DFT results

We ran WC on Sr4BaZn (space group P4/mmm) and found that its volume is 40.9 Å³/atom.